- first transition state in the aqueous cleavage of the Si-N bond of Si(OH)3-N(SiH3)2 (a cluster model of silicon nitride) by HO2⁻ (keeping its O-O bond), 3 further explicit waters, etchant at 1 mol/L, associative path; at this point: Si-O forms: ωB97M-V/SMD//B3LYP-D4 Si-N Wiberg bond order (bond to the leaving group) 0.71, intrinsic atomic orbital charge on the central Si 1.85 e, intrinsic atomic orbital charge on the leaving N -1.34 e, Si-O Wiberg bond order (forming bond) 0.18
- seventh transition state in the aqueous cleavage of the Si-N bond of Si(NH2)2(OH)-NHSiH3 (a cluster model of silicon nitride) by water (helped by acetic acid), 3 further explicit waters, etchant at 1 mol/L, associative path; at this point: Si-N breaks: ωB97M-V/SMD//B3LYP-D4 Si-N Wiberg bond order (bond to the leaving group) 0.09, intrinsic atomic orbital charge on the central Si 1.82 e, intrinsic atomic orbital charge on the leaving N -1.00 e
- first intermediate along the reaction coordinate for breaking the Si-N bond of Si(OH)$_{3}$-NHSiF$_{3}$ (a cluster representing silicon nitride) with OH⁻ in aqueous medium, 3 further explicit waters, etchant at 1 mol/L, associative path; at this point: adduct: ωB97M-V/SMD//B3LYP-D4 Si-N Wiberg bond order (bond to the leaving group) 0.55, intrinsic atomic orbital charge on the central Si 1.84 e, intrinsic atomic orbital charge on the leaving N -1.22 e
- third intermediate in the aqueous cleavage of the Si-N bond of Si(NHSiH3)3-NH2 (a cluster model of silicon nitride) by HO2⁻ (keeping its O-O bond), 3 further explicit waters, etchant at 1 mol/L, associative path; at this point: adduct: ωB97M-V/SMD//B3LYP-D4 Si-N Wiberg bond order (bond to the leaving group) 0.38, intrinsic atomic orbital charge on the central Si 1.67 e, intrinsic atomic orbital charge on the leaving N -0.74 e
- second transition state in the aqueous cleavage of the Si-N bond of Si(NH2)-NH at a corner of the cage Si4(NH)6, whose other corners bear H (a cluster model of silicon nitride) by water (helped by H3PO4), 3 further explicit waters, etchant at 1 mol/L, associative path; at this point: Si-N breaks and H transfer: ωB97M-V/SMD//B3LYP-D4 Si-N Wiberg bond order (bond to the leaving group) 0.26, intrinsic atomic orbital charge on the central Si 1.72 e, intrinsic atomic orbital charge on the leaving N -0.97 e
- intermediate IM1 of aqueous-phase Si-N bond hydrolysis facilitated by H$_{3}$PO$_{4}$ in the Si3N4 model cluster Si(OH)$_{3}$-N(SiH$_{3}$)$_{2}$, 3 further explicit waters, etchant at 1 mol/L, associative path; at this point: adduct: ωB97M-V/SMD//B3LYP-D4 Si-N Wiberg bond order (bond to the leaving group) 0.41, intrinsic atomic orbital charge on the central Si 1.85 e, intrinsic atomic orbital charge on the leaving N -1.09 e
- fourth intermediate in the aqueous cleavage of the Si-N bond of Si(NH2)2F-NHSiH3 (a cluster model of silicon nitride) by H3PO4, 3 further explicit waters, etchant at 1 mol/L, associative path; at this point: adduct: ωB97M-V/SMD//B3LYP-D4 Si-N Wiberg bond order (bond to the leaving group) 0.46, intrinsic atomic orbital charge on the central Si 1.81 e, intrinsic atomic orbital charge on the leaving N -0.93 e
- first transition state for cleavage of the Si-N bond in the silicon nitride cluster model Si(NH$_{2}$)F$_{2}$-NH$_{2}$ by aqueous OH⁻, 3 further explicit waters, etchant at 1 mol/L, associative path; at this point: Si-O forms and H transfer: ωB97M-V/SMD//B3LYP-D4 Si-N Wiberg bond order (bond to the leaving group) 0.82, intrinsic atomic orbital charge on the central Si 1.95 e, intrinsic atomic orbital charge on the leaving N -1.04 e, Si-O Wiberg bond order (forming bond) 0.05
- the first transition state in the aqueous cleavage of the Si-N bond of Si(NH2)3-N(SiH3)2 (a cluster model of silicon nitride) by OH⁻, 3 further explicit waters, etchant at 1 mol/L, associative path; at this point: Si-O forms: ωB97M-V/SMD//B3LYP-D4 Si-N Wiberg bond order (bond to the leaving group) 0.66, intrinsic atomic orbital charge on the central Si 1.70 e, intrinsic atomic orbital charge on the leaving N -1.32 e, Si-O Wiberg bond order (forming bond) 0.16
- silicon nitride cluster model Si(NH$_{2}$)(OH)$_{2}$-NH$_{2}$ in the second intermediate state of its Si–N bond-breaking reaction with aqueous HF$_{2}$⁻, 3 further explicit waters, etchant at 1 mol/L, associative path; at this point: adduct: ωB97M-V/SMD//B3LYP-D4 Si-N Wiberg bond order (bond to the leaving group) 0.40, intrinsic atomic orbital charge on the central Si 1.86 e, intrinsic atomic orbital charge on the leaving N -0.77 e, Si-F Wiberg bond order (new bond) 0.48
- the second intermediate in the aqueous cleavage of the Si-N bond of Si(NHSiH3)2(OH)-NHSiH3 (a cluster model of silicon nitride) by water (helped by F⁻), 3 further explicit waters, etchant at 1 mol/L, associative path; at this point: adduct: ωB97M-V/SMD//B3LYP-D4 Si-N Wiberg bond order (bond to the leaving group) 0.37, intrinsic atomic orbital charge on the central Si 1.75 e, intrinsic atomic orbital charge on the leaving N -0.95 e
- intermediate formed during Si–N scission of the SiBN model cluster Si(OH)$_{3}$-NHBH$_{2}$ by aqueous HF, 3 further explicit waters, etchant at 1 mol/L, associative path; at this point: adduct: ωB97M-V/SMD//B3LYP-D4 Si-N Wiberg bond order (bond to the leaving group) 0.66, intrinsic atomic orbital charge on the central Si 1.89 e, intrinsic atomic orbital charge on the leaving N -0.95 e, Si-F Wiberg bond order (new bond) 0.47
- first intermediate in the aqueous cleavage of the Si-N bond of SiF-NH at a corner of the cage Si4(NH)6, whose other corners bear H (a cluster model of silicon nitride) by H3PO4, 3 further explicit waters, etchant at 1 mol/L, associative path; at this point: adduct: ωB97M-V/SMD//B3LYP-D4 Si-N Wiberg bond order (bond to the leaving group) 0.77, intrinsic atomic orbital charge on the central Si 1.80 e, intrinsic atomic orbital charge on the leaving N -1.20 e, Si-O Wiberg bond order (new bond) 0.52
- the third transition state in the aqueous cleavage of the Si-N bond of Si(NH2)3-NHSi(CH3)3 (a cluster model of SiCN) by HF2⁻, 3 further explicit waters, etchant at 1 mol/L, associative path; at this point: H transfer: ωB97M-V/SMD//B3LYP-D4 Si-N Wiberg bond order (bond to the leaving group) 0.51, intrinsic atomic orbital charge on the central Si 1.75 e, intrinsic atomic orbital charge on the leaving N -0.95 e
- second intermediate in the aqueous cleavage of the Si-N bond of Si(NH2)3-N(SiH3)2 (a cluster model of silicon nitride) by HF with H3O⁺, 3 further explicit waters, etchant at 1 mol/L, its parts already together, associative path; at this point: adduct: ωB97M-V/SMD//B3LYP-D4 Si-N Wiberg bond order (bond to the leaving group) 0.70, intrinsic atomic orbital charge on the central Si 1.75 e, intrinsic atomic orbital charge on the leaving N -1.34 e, Si-O Wiberg bond order (new bond) 0.79
- the second transition state in the aqueous cleavage of the Si-N bond of Si(NH2)3-N(SiH3)2 (a cluster model of silicon nitride) by OH⁻, 3 further explicit waters, etchant at 1 mol/L, associative path; at this point: Si-N breaks: ωB97M-V/SMD//B3LYP-D4 Si-N Wiberg bond order (bond to the leaving group) 0.23, intrinsic atomic orbital charge on the central Si 1.73 e, intrinsic atomic orbital charge on the leaving N -1.35 e